Computed values

Within r2SCAN+U, Cu1 O24 P6 Ti3 V2 (P1) is found to have a 3d orbital population per Cu atom (occupied states) of 9.2, a copper 3d band centre (filled states only, valence band top at zero) of -2.70 eV, a 3d orbital population per Ti atom (occupied states) of 1.9, a titanium 3d band centre (filled states only, valence band top at zero) of -6.22 eV, a 3d orbital population per V atom (occupied states) of 3.4 and a vanadium 3d band centre (filled states only, valence band top at zero) of -0.92 eV.